Computed values

Crystal, Space group, Case, Functional, Remark, Result, measured
C5 Nb2 Si3, #44, -, PBEsol, -, density of electronic states g(E) within roughly 0.4 eV on either side of the Fermi level 0.489 states/eV per atom, -
Al6 Nb1 Ta1, #12, "Ge substitutional on Al (next to 8 Al, 2 Nb and 2 Ta), Ge doping level: 5.56%", PBEsol, -, density of electronic states g(E) within roughly 0.4 eV on either side of the Fermi level 0.228 states/eV per atom, -
aluminum, -, -, PBEsol, -, density of electronic states g(E) within roughly 0.4 eV on either side of the Fermi level 0.391 states/eV per atom, -
Al3 As1 N2, #8, "Te substitutional on As, 1 out of 5", r²SCAN, -, density of electronic states g(E) within roughly 0.4 eV on either side of the Fermi level 0.101 states/eV per atom, -
LiNbO3-type manganese metastannate, -, -, PBE, "not the ground state; doubtful: the average over energy may be far from the value at the Fermi level itself, and can even change the other way", density of electronic states g(E) within roughly 0.4 eV on either side of the Fermi level 0.108 states/eV per atom; spin polarization around the Fermi energy 71.15 %, -
Ag5 Cu1 Sn2, #6, -, optB86b-vdW, -, density of electronic states g(E) within roughly 0.4 eV on either side of the Fermi level 0.268 states/eV per atom, -
Nb, Im-3m, "neutral N interstitial, 32-atom cell", PW91, -, density of electronic states g(E) within roughly 0.4 eV on either side of the Fermi level 1.167 states/eV per atom, -
Al1 As1 In2 N2, #6, "Se substitutional on N (site 1 of 4), Se doping level: 25%", PBEsol, -, density of electronic states g(E) within roughly 0.4 eV on either side of the Fermi level 0.196 states/eV per atom, -
Mo1 N2 Zr1, #187, "Hf substitutional on Zr, Hf doping level: 25%", PBEsol, -, density of electronic states g(E) within roughly 0.4 eV on either side of the Fermi level 0.528 states/eV per atom, -
Ge3C, P-4m2, "Ga substituting for Ge (site 2 of 4), 4.17% Ga", GFN1-xTB (tight binding), -, density of electronic states g(E) within roughly 0.4 eV on either side of the Fermi level 0.101 states/eV per atom, -
F1 K1 Nb4 O5, #123, "N substitutional on O (4-fold site), 1 out of 15", r²SCAN, -, density of electronic states g(E) within roughly 0.4 eV on either side of the Fermi level 0.249 states/eV per atom, -
Li1 Mg7, #187, "Ag substitutional on Mg (site 2 of 3), 1 out of 21", PBEsol, -, density of electronic states g(E) within roughly 0.4 eV on either side of the Fermi level 0.382 states/eV per atom, -
Ge3 Si4 Sn1, #156, "neutral missing Ge atom (next to 4 Si), supercell size: 32 atoms", PBEsol, -, density of electronic states g(E) within roughly 0.4 eV on either side of the Fermi level 0.195 states/eV per atom, -
CdSn5O6, Pmm2, "F substituting for O (site 1 of 4), 1 in 12", rVV10, -, density of electronic states g(E) within roughly 0.4 eV on either side of the Fermi level 0.120 states/eV per atom, -
Mo4 Ta1 Ti1 W2, #166, "Hf substitutional on Ti, 1 out of 4", r²SCAN, -, density of electronic states g(E) within roughly 0.4 eV on either side of the Fermi level 0.578 states/eV per atom, -
fcc yttrium, #225, -, PBEsol, -, density of electronic states g(E) within roughly 0.4 eV on either side of the Fermi level 1.550 states/eV per atom; Hill Young's modulus EH 61.92 GPa; stiffness matrix element C11 61.57 GPa; stiffness matrix element C12 31.60 GPa; stiffness matrix element C44 34.60 GPa, "Y (hexagonal, P63/mmc): Young's modulus = 63.5 GPa"
Ge3 Y1, #15, -, PBEsol, -, density of electronic states g(E) within roughly 0.4 eV on either side of the Fermi level 0.329 states/eV per atom, -
C4 Mo1 Si3, #156, -, PBEsol, "doubtful: the average over energy may be far from the value at the Fermi level itself, and can even change the other way", density of electronic states g(E) within roughly 0.4 eV on either side of the Fermi level 0.234 states/eV per atom, -
C1 Ge3 Si4, #215, -, r²SCAN, -, density of electronic states g(E) within roughly 0.4 eV on either side of the Fermi level 0.055 states/eV per atom, -
Cd1 Ni1 Ti1, #189, -, LDA, -, density of electronic states g(E) within roughly 0.4 eV on either side of the Fermi level 0.945 states/eV per atom, -
Al5 Cu1 Mo1 W1, #123, "neutral antisite Cu on the Al sublattice (next to 8 Al and 4 W), supercell size: 32 atoms", PBE, doubtful, density of electronic states g(E) within roughly 0.4 eV on either side of the Fermi level 0.265 states/eV per atom, -
Co3 Ru2 Si5, #123, "Ni substitutional on Co (14-fold site), 1 out of 12", PBEsol, -, density of electronic states g(E) within roughly 0.4 eV on either side of the Fermi level 0.513 states/eV per atom, -
vanadium aluminum carbide MAX phase, #194, "In substitutional on Al, 1 out of 8", PBE, -, density of electronic states g(E) within roughly 0.4 eV on either side of the Fermi level 0.596 states/eV per atom, -
Pd1 Se1 Te1, #156, "C substitutional on Se, 1 out of 9", r²SCAN+rVV10, -, density of electronic states g(E) within roughly 0.4 eV on either side of the Fermi level 0.427 states/eV per atom, -